First-principles data

With ωB97M-V//ωB97X-D3(BJ), we obtain for gaseous CaMe (name: methylcalcium) a change in the cation's energy on relaxing from the neutral's geometry of -0.04 eV and a change in the anion's energy on relaxing from the neutral's geometry of -0.02 eV. Calculations on gaseous W(NH3) (name: amminetungsten) with ωB97M-V//ωB97X-D3(BJ) yield a change in the cation's energy on relaxing from the neutral's geometry of -0.02 eV. Calculations on gaseous Ta(NEt2) (name: (diethylamido)tantalum) with ωB97M-V//ωB97X-D3(BJ) (remark: a ground state's spin is unsure; not a one-electron transition, so may not be a spectrum's first strong band) yield a change in the cation's energy on relaxing from the neutral's geometry (the cation is rearranged) of -0.21 eV. With ωB97M-V//ωB97X-D3(BJ), we obtain for gaseous Cr(acac)2 (name: bis(acetylacetonato)chromium) a change in the cation's energy on relaxing from the neutral's geometry of -0.91 eV. Calculations on gaseous TaClBr (name: bromochlorotantalum) with ωB97M-V//ωB97X-D3(BJ) (remark: a ground state's spin is unsure) yield a change in the cation's energy on relaxing from the neutral's geometry of -0.42 eV and a change in the anion's energy on relaxing from the neutral's geometry of -0.02 eV. Calculations on gaseous SO3 (name: sulfur trioxide) with ωB97M-V//ωB97X-D3(BJ) yield a change in the cation's energy on relaxing from the neutral's geometry of -0.05 eV and a change in the anion's energy on relaxing from the neutral's geometry of -1.62 eV. Calculations on gaseous HfH(NMe2)2 (name: bis(dimethylamido)hydridohafnium) with ωB97M-V//ωB97X-D3(BJ) yield a change in the cation's energy on relaxing from the neutral's geometry of -0.22 eV. Calculations on gaseous RuH(PF3)4 (name: hydridotetrakis(trifluorophosphine)ruthenium) with ωB97M-V//ωB97X-D3(BJ) yield a change in the cation's energy on relaxing from the neutral's geometry of -0.96 eV and a change in the anion's energy on relaxing from the neutral's geometry of -0.97 eV. With ωB97M-V//ωB97X-D3(BJ), we obtain for gaseous C2H5 (name: ethyl radical) a change in the cation's energy on relaxing from the neutral's geometry of -0.45 eV. With ωB97M-V//ωB97X-D3(BJ), we obtain for gaseous Y(MeCp) (name: (methylcyclopentadienyl)yttrium) (remark: a ground state's spin is unsure) a change in the cation's energy on relaxing from the neutral's geometry of -0.05 eV and a change in the anion's energy on relaxing from the neutral's geometry of -0.02 eV. Calculations on gaseous TiCl4(OMe2) (name: tetrachloro(dimethyl ether)titanium) with ωB97M-V//ωB97X-D3(BJ) yield a change in the cation's energy on relaxing from the neutral's geometry of -1.11 eV and a change in the anion's energy on relaxing from the neutral's geometry of -0.54 eV. With ωB97M-V//ωB97X-D3(BJ), we obtain for gaseous PdOCl (name: chlorooxopalladium) (remark: spin-contaminated) a change in the cation's energy on relaxing from the neutral's geometry of -0.03 eV. Calculations on gaseous SnCl2(OtBu) (name: (tert-butoxo)dichlorotin) with ωB97M-V//ωB97X-D3(BJ) (remark: the ion is at best metastable) yield a change in the cation's energy on relaxing from the neutral's geometry of -0.99 eV. Calculations on gaseous GaI (name: gallium monoiodide) with ωB97M-V//ωB97X-D3(BJ) (remark: the ion may have a lower form) yield a change in the cation's energy on relaxing from the neutral's geometry of 0.02 eV. Calculations on gaseous SiCl2(NMe2) (name: dichloro(dimethylamido)silicon) with ωB97M-V//ωB97X-D3(BJ) yield a change in the cation's energy on relaxing from the neutral's geometry of -1.18 eV and a change in the anion's energy on relaxing from the neutral's geometry of -1.14 eV. With ωB97M-V//ωB97X-D3(BJ), we obtain for gaseous SiHEt2 (name: diethylhydridosilicon) a change in the cation's energy on relaxing from the neutral's geometry of -1.00 eV and a change in the anion's energy on relaxing from the neutral's geometry of -0.54 eV. Calculations on gaseous FeCl(CO)3 (name: tricarbonylchloroiron) with ωB97M-V//ωB97X-D3(BJ) (remark: a ground state's spin is unsure) yield a change in the cation's energy on relaxing from the neutral's geometry of -0.95 eV. Calculations on gaseous Rh(C5Me5)(CO)2 (name: dicarbonyl(pentamethylcyclopentadienyl)rhodium) with ωB97M-V//ωB97X-D3(BJ) yield a change in the cation's energy on relaxing from the neutral's geometry of -0.26 eV. With ωB97M-V//ωB97X-D3(BJ), we obtain for gaseous ZnH2 (name: zinc dihydride) a change in the cation's energy on relaxing from the neutral's geometry of -0.10 eV. Calculations on gaseous YH2(OH) (name: dihydrido(hydroxo)yttrium) with ωB97M-V//ωB97X-D3(BJ) yield a change in the cation's energy on relaxing from the neutral's geometry (the cation is rearranged) of -2.13 eV and a change in the anion's energy on relaxing from the neutral's geometry of -0.23 eV. Calculations on gaseous RuMe4 (name: tetramethylruthenium) with ωB97M-V//ωB97X-D3(BJ) yield a change in the cation's energy on relaxing from the neutral's geometry of -0.07 eV. Calculations on gaseous MnO (name: manganese monoxide) with ωB97M-V//ωB97X-D3(BJ) (remark: spin-contaminated) yield a change in the cation's energy on relaxing from the neutral's geometry of -0.16 eV. With ωB97M-V//ωB97X-D3(BJ), we obtain for gaseous Ir(MeCp)(C2H4)2 (name: bis(ethylene)(methylcyclopentadienyl)iridium) a change in the cation's energy on relaxing from the neutral's geometry of -0.63 eV. Calculations on gaseous YH2(NH2) (name: amidodihydridoyttrium) with ωB97M-V//ωB97X-D3(BJ) yield a change in the cation's energy on relaxing from the neutral's geometry (the cation is rearranged) of -2.46 eV and a change in the anion's energy on relaxing from the neutral's geometry of -0.22 eV.